Relaxed structures from a DFT study of Rh at the Σ5 (310)[001] symmetric tilt grain boundary in bcc Mo

They can include metastable forms and reference structures, such as a clean host or a free molecule. Learned potentials proposed many of the starting structures, and made any amorphous part.

A slab (Mo130Rh), relaxed in r2SCAN with the first 15 atoms held:
131
Lattice="7.8769 4.9818 0 -7.8769 4.9818 0 0 0 37.72" pbc="T T F"
Mo -1.161 1.522 17.173
Mo 1.989 1.522 17.173
Mo -2.737 6.504 17.173
Mo 0.414 6.504 17.173
Mo 3.565 6.504 17.173
Mo -4.721 4.457 18.357
Mo -1.57 4.457 18.357
Mo 1.581 4.457 18.357
Mo 4.732 4.457 18.357
Mo 0.005 9.439 18.357
Mo -1.973 1.498 19.564
Mo 1.178 1.498 19.564
Mo -3.548 6.48 19.564
Mo -0.397 6.48 19.564
Mo 2.754 6.48 19.564
Mo -2.823 3.408 6.494
Mo 0.328 3.408 6.494
Mo 3.478 3.408 6.494
Mo -1.248 8.39 6.494
Mo 1.903 8.39 6.494
Mo -1.251 1.572 7.283
Mo 1.9 1.572 7.282
Mo -2.827 6.554 7.283
Mo 0.324 6.553 7.283
Mo 3.475 6.553 7.282
Mo -4.403 4.506 8.246
Mo -1.252 4.506 8.246
Mo 1.899 4.506 8.246
Mo 5.049 4.506 8.246
Mo 0.323 9.488 8.246
Mo -2.825 2.499 9.29
Mo 0.326 2.499 9.29
Mo 3.477 2.499 9.29
Mo -1.249 7.481 9.29
Mo 1.901 7.481 9.29
Mo -5.977 5.487 10.257
Mo -2.826 5.487 10.257
Mo 0.325 5.487 10.257
Mo 3.476 5.487 10.257
Mo 6.627 5.487 10.257
Mo -4.399 3.505 11.271
Mo -1.248 3.505 11.271
Mo 1.903 3.505 11.271
Mo 5.053 3.505 11.271
Mo 0.327 8.487 11.271
Mo 0.321 1.515 12.265
Mo -4.405 6.497 12.265
Mo -1.255 6.497 12.265
Mo 1.896 6.497 12.265
Mo 5.047 6.497 12.265
Mo -5.981 4.506 13.258
Mo -2.83 4.506 13.258
Mo 0.321 4.506 13.258
Mo 3.471 4.506 13.258
Mo 6.622 4.506 13.258
Mo -1.252 2.52 14.249
Mo 1.899 2.519 14.249
Mo -2.828 7.501 14.249
Mo 0.323 7.501 14.249
Mo 3.474 7.501 14.249
Mo 0.328 0.511 15.247
Mo -4.398 5.493 15.247
Mo -1.247 5.492 15.247
Mo 1.903 5.492 15.247
Mo 5.054 5.492 15.247
Mo -2.84 3.52 16.249
Mo 0.311 3.52 16.249
Mo 3.462 3.52 16.25
Mo -1.265 8.501 16.249
Mo 1.886 8.501 16.249
Mo -3.457 3.494 20.469
Mo -0.306 3.494 20.467
Mo 2.845 3.494 20.467
Mo -1.88 8.476 20.469
Mo 1.27 8.475 20.467
Mo -0.32 0.482 21.473
Mo -5.047 5.464 21.473
Mo -1.895 5.463 21.472
Mo 1.256 5.464 21.476
Mo 4.406 5.462 21.472
Mo -1.889 2.495 22.482
Mo 1.263 2.495 22.485
Mo -3.464 7.476 22.482
Mo -0.313 7.476 22.485
Mo 2.837 7.476 22.484
Mo -6.611 4.481 23.46
Mo -3.46 4.482 23.465
Mo -0.309 4.48 23.461
Mo 2.841 4.48 23.461
Mo 5.992 4.482 23.465
Mo -0.31 1.491 24.459
Mo -5.038 6.473 24.46
Mo -1.888 6.47 24.453
Mo 1.265 6.476 24.465
Mo 4.418 6.47 24.452
Mo -5.046 3.489 25.463
Mo -1.895 3.488 25.456
Mo 1.258 3.49 25.465
Mo 4.41 3.488 25.456
Mo -0.316 8.471 25.463
Mo -6.619 5.474 26.453
Mo -3.465 5.478 26.454
Mo -0.316 5.477 26.45
Mo 2.832 5.477 26.451
Mo 5.982 5.478 26.455
Mo -3.466 2.474 27.445
Mo -1.886 7.456 27.445
Mo -0.315 2.482 27.469
Mo 2.841 2.483 27.469
Mo 1.263 7.461 27.475
Mo -5.04 4.474 28.439
Mo -1.896 4.475 28.415
Mo 1.263 4.475 28.446
Mo 4.422 4.476 28.415
Mo -0.31 9.456 28.439
Mo 1.262 1.486 29.438
Mo -1.891 1.503 29.468
Mo -3.461 6.485 29.467
Mo -0.315 6.47 29.471
Mo 2.838 6.47 29.471
Mo -3.469 3.53 30.419
Mo -1.894 8.512 30.418
Mo -0.361 3.554 30.485
Mo 2.878 3.554 30.487
Mo 1.256 8.535 30.474
Mo -1.906 5.367 31.238
Mo 1.26 5.41 31.242
Mo 4.427 5.366 31.238
Mo -0.328 0.409 31.262
Mo -5.028 5.392 31.261
Rh 1.258 2.391 32.064

A slab (Mo129Rh), relaxed in r2SCAN with the first 15 atoms held:
130
Lattice="7.8769 4.9818 0 -7.8769 4.9818 0 0 0 37.72" pbc="T T F"
Mo -1.161 1.522 17.173
Mo 1.989 1.522 17.173
Mo -2.737 6.504 17.173
Mo 0.414 6.504 17.173
Mo 3.565 6.504 17.173
Mo -4.721 4.457 18.357
Mo -1.57 4.457 18.357
Mo 1.581 4.457 18.357
Mo 4.732 4.457 18.357
Mo 0.005 9.439 18.357
Mo -1.973 1.498 19.564
Mo 1.178 1.498 19.564
Mo -3.548 6.48 19.564
Mo -0.397 6.48 19.564
Mo 2.754 6.48 19.564
Mo -2.898 3.432 6.511
Mo 0.334 3.39 6.494
Mo 3.473 3.389 6.493
Mo -1.175 8.411 6.51
Rh 1.9 8.407 6.575
Mo 1.902 1.514 7.259
Mo -1.255 1.561 7.299
Mo -2.824 6.543 7.299
Mo 0.272 6.478 7.321
Mo 3.525 6.481 7.324
Mo -1.268 4.486 8.239
Mo 1.9 4.487 8.236
Mo 5.066 4.485 8.238
Mo -4.361 4.551 8.282
Mo 0.282 9.532 8.281
Mo 1.902 7.481 9.233
Mo -2.838 2.488 9.294
Mo 0.327 2.504 9.288
Mo 3.475 2.505 9.288
Mo -1.236 7.47 9.294
Mo -5.976 5.488 10.252
Mo -2.816 5.487 10.268
Mo 0.33 5.49 10.264
Mo 3.473 5.491 10.265
Mo 6.619 5.487 10.267
Mo -4.407 3.504 11.266
Mo -1.252 3.504 11.273
Mo 1.903 3.503 11.27
Mo 5.058 3.505 11.273
Mo 0.335 8.485 11.266
Mo 1.897 6.498 12.25
Mo 0.322 1.512 12.264
Mo -4.407 6.495 12.264
Mo -1.254 6.495 12.271
Mo 5.047 6.495 12.27
Mo -5.98 4.502 13.259
Mo -2.829 4.504 13.26
Mo 0.323 4.501 13.258
Mo 3.471 4.501 13.259
Mo 6.623 4.505 13.259
Mo -2.827 7.5 14.25
Mo 0.323 7.497 14.248
Mo 3.475 7.498 14.248
Mo -1.251 2.519 14.251
Mo 1.9 2.517 14.251
Mo 0.329 0.509 15.247
Mo -4.397 5.491 15.247
Mo 1.904 5.493 15.243
Mo -1.246 5.491 15.251
Mo 5.054 5.491 15.251
Mo -2.841 3.518 16.249
Mo 0.311 3.519 16.248
Mo 3.462 3.519 16.249
Mo -1.263 8.5 16.249
Mo 1.886 8.501 16.25
Mo -3.458 3.494 20.468
Mo -0.307 3.494 20.467
Mo 2.843 3.494 20.468
Mo -1.882 8.476 20.467
Mo 1.268 8.476 20.468
Mo -0.322 0.482 21.474
Mo -5.048 5.464 21.474
Mo -1.897 5.464 21.474
Mo 1.254 5.464 21.474
Mo 4.404 5.464 21.474
Mo -1.892 2.496 22.486
Mo 1.259 2.496 22.485
Mo -3.468 7.478 22.486
Mo -0.317 7.478 22.485
Mo 2.834 7.478 22.486
Mo -6.615 4.482 23.462
Mo -3.464 4.482 23.462
Mo -0.313 4.482 23.462
Mo 2.838 4.482 23.462
Mo 5.988 4.482 23.462
Mo -0.315 1.492 24.46
Mo -5.041 6.474 24.46
Mo -1.89 6.474 24.46
Mo 1.26 6.474 24.46
Mo 4.411 6.474 24.46
Mo -5.049 3.49 25.463
Mo -1.898 3.49 25.463
Mo 1.253 3.49 25.463
Mo 4.403 3.49 25.463
Mo -0.323 8.472 25.463
Mo -6.625 5.477 26.453
Mo -3.474 5.477 26.453
Mo -0.323 5.477 26.453
Mo 2.828 5.477 26.453
Mo 5.979 5.477 26.453
Mo -3.47 2.477 27.463
Mo -0.319 2.477 27.463
Mo 2.832 2.477 27.463
Mo -1.894 7.459 27.463
Mo 1.256 7.459 27.463
Mo -5.045 4.473 28.431
Mo -1.894 4.473 28.431
Mo 1.256 4.473 28.431
Mo 4.407 4.473 28.431
Mo -0.319 9.455 28.431
Mo -1.895 1.499 29.477
Mo 1.256 1.499 29.477
Mo -3.471 6.481 29.477
Mo -0.32 6.481 29.477
Mo 2.831 6.481 29.477
Mo -3.476 3.546 30.439
Mo -0.325 3.546 30.439
Mo 2.826 3.546 30.439
Mo -1.901 8.528 30.439
Mo 1.25 8.528 30.439
Mo -0.321 0.402 31.229
Mo -5.047 5.384 31.229
Mo -1.896 5.383 31.229
Mo 1.255 5.384 31.229
Mo 4.405 5.384 31.229

A slab (Mo129Rh), relaxed in r2SCAN with the first 15 atoms held:
130
Lattice="7.8769 4.9818 0 -7.8769 4.9818 0 0 0 37.72" pbc="T T F"
Mo -1.161 1.522 17.173
Mo 1.989 1.522 17.173
Mo -2.737 6.504 17.173
Mo 0.414 6.504 17.173
Mo 3.565 6.504 17.173
Mo -4.721 4.457 18.357
Mo -1.57 4.457 18.357
Mo 1.581 4.457 18.357
Mo 4.732 4.457 18.357
Mo 0.005 9.439 18.357
Mo -1.973 1.498 19.564
Mo 1.178 1.498 19.564
Mo -3.548 6.48 19.564
Mo -0.397 6.48 19.564
Mo 2.754 6.48 19.564
Mo 0.367 3.393 6.478
Mo 3.434 3.396 6.479
Mo -2.799 3.499 6.521
Mo -1.278 8.481 6.519
Mo -1.217 1.594 7.308
Mo 1.899 1.58 7.287
Mo -2.863 6.575 7.307
Mo 0.239 6.548 7.386
Mo 3.558 6.545 7.386
Mo -1.263 4.527 8.238
Mo 1.898 4.521 8.229
Mo 5.058 4.527 8.238
Mo -4.393 4.52 8.271
Mo 0.311 9.502 8.271
Mo 1.899 7.506 9.222
Mo -2.838 2.494 9.295
Mo 0.328 2.522 9.293
Mo 3.471 2.522 9.293
Mo -1.239 7.474 9.295
Mo -5.977 5.49 10.251
Mo -2.833 5.495 10.259
Mo 0.326 5.508 10.292
Mo 3.473 5.508 10.293
Mo 6.633 5.494 10.258
Mo -4.408 3.513 11.272
Mo -1.251 3.517 11.266
Mo 1.901 3.516 11.267
Mo 5.056 3.518 11.265
Mo 0.334 8.495 11.273
Mo 1.895 6.504 12.247
Mo 0.322 1.524 12.263
Mo -4.41 6.506 12.264
Mo -1.253 6.506 12.275
Mo 5.043 6.505 12.275
Mo -5.983 4.512 13.26
Mo -2.832 4.516 13.253
Mo 0.319 4.508 13.263
Mo 3.471 4.508 13.263
Mo 6.621 4.517 13.253
Mo -1.25 2.527 14.25
Mo 1.898 2.522 14.249
Mo -2.831 7.507 14.248
Mo 0.319 7.505 14.246
Mo 3.475 7.506 14.246
Mo 0.328 0.515 15.246
Mo -4.397 5.497 15.247
Mo 1.904 5.499 15.245
Mo -1.246 5.497 15.253
Mo 5.053 5.496 15.253
Mo -2.84 3.523 16.247
Mo 0.31 3.522 16.247
Mo 3.462 3.523 16.248
Mo -1.263 8.505 16.246
Mo 1.887 8.505 16.25
Mo -3.456 3.494 20.467
Mo -0.305 3.494 20.469
Mo 2.846 3.493 20.466
Mo -1.88 8.476 20.468
Mo 1.271 8.476 20.467
Mo -0.319 0.48 21.472
Mo -5.045 5.463 21.477
Mo -1.894 5.462 21.472
Mo 1.257 5.463 21.472
Mo 4.406 5.464 21.473
Mo -1.887 2.494 22.483
Mo 1.264 2.494 22.485
Mo -3.464 7.476 22.485
Mo -0.312 7.476 22.483
Mo 2.84 7.476 22.486
Mo -6.608 4.479 23.461
Mo -3.459 4.479 23.461
Mo -0.308 4.481 23.465
Mo 2.844 4.48 23.461
Mo 5.995 4.481 23.465
Mo -0.31 1.487 24.453
Mo -5.034 6.474 24.465
Mo -1.881 6.469 24.453
Mo 1.268 6.471 24.46
Mo 4.417 6.471 24.46
Mo -5.041 3.488 25.466
Mo -1.888 3.487 25.456
Mo 1.263 3.488 25.464
Mo 4.41 3.487 25.464
Mo -0.317 8.468 25.456
Mo -6.614 5.475 26.45
Mo -3.466 5.475 26.451
Mo -0.317 5.476 26.455
Mo 2.837 5.472 26.453
Mo 5.991 5.476 26.455
Mo -0.307 2.472 27.445
Mo -1.886 7.454 27.445
Mo -3.457 2.481 27.47
Mo 2.842 2.478 27.476
Mo 1.264 7.462 27.47
Mo -5.035 4.474 28.447
Mo -1.876 4.474 28.415
Mo 1.269 4.473 28.439
Mo 4.417 4.473 28.439
Mo -0.317 9.455 28.415
Mo 2.842 6.466 29.439
Mo -1.881 1.501 29.468
Mo 1.264 1.486 29.471
Mo -3.459 6.468 29.472
Mo -0.311 6.483 29.468
Mo -0.314 3.528 30.418
Mo -1.888 8.51 30.419
Mo -3.42 3.551 30.487
Mo 2.837 3.551 30.475
Mo 1.22 8.534 30.486
Mo -0.326 0.383 31.238
Mo -5.037 5.407 31.242
Mo -1.87 5.364 31.238
Mo 1.252 5.388 31.263
Mo 4.429 5.389 31.262
Rh 2.838 7.366 32.065
